First-principles data

Na2SrV2O7 (R32); r2SCAN shifted to the HSE06 gap; refractive index extrapolated to infinite wavelength 1.71; high-frequency dielectric constant ε∞ 2.93; n(589 nm) 1.75; long-wavelength Δn 0.053; optical birefringence at 589 nm 0.050; constringence 25
orthorhombic Sr2Cu3P4 (Ibam, orthorhombic); DFT (r2SCAN) (remark: metallic, and in good metals electrons carry most of the heat); B/G 1.66; longitudinal sound velocity vL 5.39 km s⁻¹; transverse sound velocity 3.11 km s⁻¹; Debye sound velocity vD 3.46 km s⁻¹; Debye characteristic temperature 391 K; minimum lattice contribution to the thermal conductivity 0.93 W m⁻¹ K⁻¹
cubic TiFeRuAl (F-43m, cubic); DFT (r2SCAN); C11 323 GPa; C12 110 GPa; C44 107 GPa
orthorhombic Sr10Fe10O29 (Pmmm, orthorhombic); hybrid DFT (HSE06); maximum absolute local magnetic moment on Fe (atomic-sphere integration) 3.68 μ_B; maximum absolute local magnetic moment on O (atomic-sphere integration) 0.12 μ_B [measured: SrFeO2.9 (alloy, perovskite): ordered moment 2.3 μB (for Fe, 4 K, average over Fe3+ and Fe4+, oxygen-deficient)]
triclinic Li2AgHgF6 (P1, triclinic); hybrid DFT (HSE06); calculated smallest direct band-gap energy Eg,dir 2.92 eV; calculated Eg^SOC 2.80 eV
tetragonal CoSi4 (I4/mmm, tetragonal); DFT (r2SCAN) (remark: metallic, and in good metals electrons carry most of the heat); B/G 1.55; longitudinal sound velocity vL 8.40 km s⁻¹; transverse sound velocity 4.95 km s⁻¹; Debye sound velocity vD 5.48 km s⁻¹; Debye characteristic temperature 679 K; minimum lattice contribution to the thermal conductivity 1.8 W m⁻¹ K⁻¹
Ag6Si2O7 (P2/c); r2SCAN + spin-orbit coupling; valence-band spin splitting 0.00 meV; k-linear spin-splitting coefficient of the valence band 0.00 eV Å; spin-splitting energy ΔE (CB) 0.00 meV; conduction band spin splitting parameter αc 0.00 eV Å
monoclinic Ba6Sb2AsN (P21/c, monoclinic); r2SCAN+rVV10; me* 0.74 m₀
Yb4Os7Ge6 (Im-3m); DFT (r2SCAN); nearest-neighbour bond length d(Os–Ge) 2.56 Å; nearest-neighbour bond length d(Yb–Os) 2.92 Å
Ca2CrReO6 (P21/c); r2SCAN+U; abs(CQ) for Cr 5.25 MHz; highest ν_NQR(Cr) 3.02 MHz; Vzz(Re) -14.2 ×10²¹ V/m²; EFG asymmetry (Re) 0.19; abs(CQ) for Re 667 MHz; highest ν_NQR(Re) 199 MHz
tetragonal Sc4OsHg3 (P4/mmm, tetragonal); DFT (r2SCAN); enthalpy of formation -0.52 eV atom⁻¹
hexagonal LuMn6Ge6 (P6/mmm, hexagonal); DFT (r2SCAN); enthalpy of formation -0.29 eV atom⁻¹